Simulation summary

According to r²SCAN, Mg6PtSn2 in Immm has a colour CIELAB (L*) of 71, a colour CIELAB (a*) of 7, a colour CIELAB (b*) of -8 and a colour CIELAB (C*) of 11.
At the HSE06 level, ZnV2Cl6 in C2/m shows a sizes of the largest moments within atomic spheres (V) of 2.48 μB.
At the r²SCAN level, Sr3PdAg in P2_1/c shows a states at the Fermi level of 0.57 per eV per atom.
According to r²SCAN, Rb2Pu2O7 in Imma has a volume of 17.5 Å³ per atom.
At the r²SCAN level, Ga14AlSn in P4/mmm shows a formation energy of 0.16 eV per atom.
At the r²SCAN level, SrNiIn6 in P4/mmm shows a reflectance (450 nm) of 65 %, a reflectance (550 nm) of 64 %, a reflectance (633 nm) of 63 % and a reflectance (650 nm) of 63 %.
According to r2SCAN+rVV10, C10H12Nd2O14 in P-1 has a bulk over shear modulus of 2.26, a longitudinal sound speed of 4.28 km/s, a transverse sound speed of 2.26 km/s, a mean sound speed of 2.53 km/s, a Debye temperature of 353 K and a minimum lattice thermal conductivity of 1.1 W/(m K).
According to HSE06, In5S5Cl in P2_1/m has a computed least direct gap of 2.03 eV and a computed band gap with spin-orbit coupling of 1.93 eV.
At the r²SCAN level, VWMoRu in F-43m shows a mean Bader charge (V) of 1.03 e, a mean Bader charge (W) of 0.20 e, a mean Bader charge (Mo) of -0.15 e and a mean Bader charge (Ru) of -1.08 e.
According to r²SCAN, MnCoSn4 in I422 has a nearest neighbours (Mn–Co) of 2.68 Å and a nearest neighbours (Mn–Sn) of 2.81 Å.
According to r²SCAN, TiVMoZn in P4mm has a mean Bader charge (Ti) of 1.15 e, a mean Bader charge (V) of 0.66 e, a mean Bader charge (Mo) of -0.95 e and a mean Bader charge (Zn) of -0.86 e.
At the r2SCAN+U level, AgCo3(HPO4)2(PO4) in C2/c shows an energy above hull of 0.0 meV/atom and a density of 4.38 g/cm³.
According to r2SCAN+rVV10, NaC3H2O3N3·H2O in P-1 has a field gradient Vzz (Na) of -0.32 ×10²¹ V/m², a field gradient's asymmetry (Na) of 0.69, a quadrupole coupling size (Na) of 0.806 MHz and a highest NQR line (Na) of 0.433 MHz.
At the r2SCAN+rVV10 level, V2MoTe6 in C2/m shows an elastic constant (C46) of 13.9 GPa.
At the r2SCAN+rVV10 shifted to the HSE06 gap level, ordered GeSe0.5S0.5 in P2_1/m shows a refractive index at 589 nm (along b) of 4.13, a refractive index at 589 nm (at 26° from c) of 4.16 and a refractive index at 589 nm (at 27° from a) of 4.50.
At the r²SCAN level, CaRhP2O7 in Imma shows a mean Bader basin volume (Ca) of 12.2 Å³, a mean Bader basin volume (Rh) of 14.9 Å³, a mean Bader basin volume (P) of 2.8 Å³ and a mean Bader basin volume (O) of 14.5 Å³.
According to HSE06, ZnP4 in P4_12_12 has a computed least direct gap of 1.59 eV and a computed band gap with spin-orbit coupling of 1.55 eV.
According to r²SCAN, Lu8CoIn3 in P6_3mc has an electrons per atom (filled shells, In 5s) of 1.1, a band centre from the Fermi level (filled shells, In 5s) of -5.98 eV, an electrons per atom (filled shells, In 5p) of 2.6 and a band centre from the Fermi level (filled shells, In 5p) of -1.98 eV.
At the r²SCAN level, Rb3YAc2O6 in C2/m shows a hole mass (at 11° from a) of 2.0 m_e, a hole mass (along b) of 3.1 m_e and a hole mass (at 11° from the normal to the ab plane) of 8.9 m_e.
According to r²SCAN, MnFeRh6 in P4/mmm has an absorption of a small sphere in water (400 to 700 nm) of 8.6 μm²/μm³ and an absorption of a small sphere in water (700 to 1350 nm) of 2.1 μm²/μm³.
According to r2SCAN+U shifted to the HSE06 gap, Cu2FeAsO6 in P1 has an onset of direct absorption at 1 per μm of 2.84 eV, a computed onset above band gap of 0.12 eV, an onset of direct absorption at 10 per μm of 2.84 eV, a direct absorption at 589 nm of 0.00 per μm and an efficiency of an ideal solar cell 0.5 μm thick by direct absorption of 6.2 %.
At the r2SCAN+rVV10 level, K4ThPu3S8 in R-3m shows an electrons per atom (filled shells, K 3p) of 6.0, a band centre from the Fermi level (filled shells, K 3p) of -15.18 eV, an electrons per atom (filled shells, Th 6d) of 2.2, an electrons per atom (filled shells, Th 5f) of 0.6, a band centre from the Fermi level (filled shells, Th 5f) of -3.47 eV and an electrons per atom (filled shells, Pu 6d) of 1.9.
According to r²SCAN, La3Rh3Ga8 in C2/m has a formation energy of -0.76 eV per atom.
According to r²SCAN, DyRhBi in P-62m has an absorption of a small sphere in water (400 to 700 nm) of 11 μm²/μm³ and an absorption of a small sphere in water (700 to 1350 nm) of 4.5 μm²/μm³.